Compound & Space group & System & Functional & Electron effective mass m* [m0] \\
\hline
LiZn2InSe4 & I-42m & at 0.5 GPa & GGA-PBE & 0.15 \\